formula, system, theory, remark, result
Ru(0001) with 4.0 F per nm² on its terrace, "etch step *RuO3 + *F → RuO3F(g) (the Ru is an adatom, and takes F from the terrace), 1.01 nm² cell", r2SCAN+rVV10, not checked against measurements, reaction energy to the most stable adsorbed product state found 0.54 eV
melt-quenched amorphous InGaZnO4 (quench rate 3 K/ps), "Zn atom (bonded to 3 O; to 4 O without the defect; 2.83 Å from the defect) at interstitial H (charge -1; as a hydroxyl; nearest metals In at 2.5 Å, In at 2.5 Å, In at 2.7 Å, Zn at 2.8 Å and Zn at 2.8 Å)", HSE06 on r2SCAN geometries, "such values missed their lab check; a learned potential made the glass; it may ionize in a larger cell; metals trap two of the electrons, and in HSE06 such forms are almost never as stable as charge +1; includes a lasting rearrangement of the glass", ⁶⁷Zn quadrupolar coupling constant C_Q 25.8 MHz
CF2O* → CF2* + O* on Rh(111), -, harmonic transition-state theory on RPBE//rev-vdW-DF2, -, log10 of the backward rate constant in site⁻¹ s⁻¹ at 300 °C and unit coverages 4.0; log10 of the reaction probability per incident gas molecule at 300 °C -15.2
Si(111)–CH3 (one Si–CH3 bond on each surface Si), "C atom (in CO2; bonded to 2 O, and to C of the surface) of reacted CO2 (turned into C2H3O2 (with CH3 from the slab, on Si)), coverage 0.87 per nm²", r2SCAN ΔSCF on r2SCAN+rVV10 geometries, "other products may be lower; less sure, as electrons probably drifted into a level that the hole pulls down", "C 1s core-level binding energy (CLBE, from the surface's pre-adsorption vacuum level, aligned to one measured peak) 292.08 eV"
the gas-phase reaction AsH2(NCO) → AsH + HNCO, -, ωB97M-V//PBE0-D3(BJ), not checked against measurements; the products need a change of spin, "one-step activation enthalpy at 298 K 214.3 kJ mol⁻¹; ΔG‡ (298 K, 1 bar), one step 214 kJ mol⁻¹; ΔG‡ (500 K, 1 bar), one step 213 kJ mol⁻¹; ΔG‡ (700 K, 1 bar), one step 212 kJ mol⁻¹"
"Mo native oxide, modeled as a-MoO3 with 4.1 OH/nm²", "inhibitor layer of aniline (bound by aniline + OH* → C6H6N* + H2O), 1.46 nm² cell, 0.7 molecules per nm²", r2SCAN+rVV10, one patch of a glass that a learned potential made; this layer may not form, "mean N–Mo bond distance between adsorbate and surface 1.92 Å; mean fragment charge (Bader) for the largest adsorbed piece of a molecule -0.09 e; shift in the slab cell's dipole moment on inhibitor coverage, relative to the uninhibited surface (positive end towards vacuum counted as positive) 0.61 e Å"
"hydroxylated monoclinic HfO2(-111), with 2.3 terminal OH and 2.3 bridging OH per nm²", "surface Hf atom (bonded to 6 O, and to Cl of the adsorbate; 1.6 Å below the adsorbate-free surface's top heavy atom; one of 2 alike) beside the adsorbed product of the step O-H* + SiCl4 → O-SiCl3* + HCl, coverage 0.76 per nm²", r2SCAN+rVV10, the product may have lower forms, shortest Hf–O bond 2.00 Å; longest Hf–O bond 2.29 Å; d(Hf–Cl_ads) 2.65 Å
an isolated pair of neutral He and Li atoms, "lowest electronic state found, relative to the separate atoms", scalar-relativistic PBE0, not checked against measurements, interaction potential at an internuclear distance of 1.2 Å 1.417 eV; interaction potential at an internuclear distance of 1.3 Å 0.966 eV; interaction potential at an internuclear distance of 1.4 Å 0.691 eV; interaction potential at an internuclear distance of 1.5 Å 0.522 eV; interaction potential at an internuclear distance of 1.6 Å 0.416 eV; interaction potential at an internuclear distance of 1.8 Å 0.298 eV
gas-phase reaction SeCl(OMe) → SeCl + OMe, -, a collision-limit estimate on CCSD(T)//PBE0-D3(BJ), not checked against measurements, log10 of the upper limit to the high-pressure-limit rate constant (s⁻¹) at 200 °C -8.0; log10 of the upper limit to the high-pressure-limit rate constant (s⁻¹) at 300 °C -3.5; log10 of the upper limit to the high-pressure-limit rate constant (s⁻¹) at 400 °C -0.4
methylated amorphous SiO2 with 2.8 Si-CH3/nm² and 1.4 OH/nm² (model of SiOCH), "reaction C4H12NSi* + NH3 → C4H14N2Si + H* at a full inhibitor layer of bis(dimethylamino)dimethylsilane (bound by SiMe2(NMe2)2 + H* → SiC4H12N* + C2H7N; 0.7 per nm²), 1.45 nm² cell, gas at 10 Pa", transition-state theory on HSE06-D3(BJ)//r2SCAN+rVV10, r2SCAN+rVV10 missed its lab check on layers' densities and losses; one patch of a glass that a learned potential made; the slab may have a lower form, "activation energy for reaction out of the adsorbed state from the Arrhenius equation at 250 °C 1.54 eV; log10(k/s⁻¹) from the adsorbed state at 250 °C -5.3; log10 of the backward rate constant (s⁻¹) at 250 °C 2.2; Arrhenius desorption energy E_des of the gaseous product, T = 250 °C 0.92 eV; lg(k_des/s⁻¹) for gaseous product desorption, T = 250 °C 9.7; log10 of the reactive uptake coefficient at 250 °C -17.0"
gaseous Y(SMe)3, name: tris(methanethiolato)yttrium, ωB97M-V//ωB97X-D3(BJ), -, "cation energy change on optimisation from the neutral molecule's geometry -0.86 eV; ΔE_relax (anion, neutral geometry → anion geometry) -0.13 eV"
gas-phase ion-pair formation e⁻ + PMe2(NCO) → PMe(NCO)⁺ + CH3⁻ + e⁻, -, ωB97M-V//ωB97X-D3(BJ), not checked against measurements, reaction threshold energy from thermochemistry at 0 K 10.74 eV